DFT results

[r2SCAN] CrTi3C2N2 (P4mm), neutral chromium vacancy defect, 32-site supercell: density of states within about 0.4 eV of the Fermi level = 0.185 states/eV per atom, spin polarisation near the Fermi level = -18.93 %, net spin moment of the cell = 2.575 μB, largest spin moment on one atom = 2.259 μB
[WC] Sc4Pt2CuZn, (11-20) film, about 9 Å thick ({110} on the underlying cubic axes), with Ni for the outermost Cu: density of states within about 0.2 eV of the Fermi level = 0.798 states/eV per atom
[N12] La3Ag3In (P-1): density of states within about 0.4 eV of the Fermi level = 1.321 states/eV per atom
[rev-vdW-DF2] Zr3TiSeTe7 (P3m1): density of states within about 0.4 eV of the Fermi level = 0.456 states/eV per atom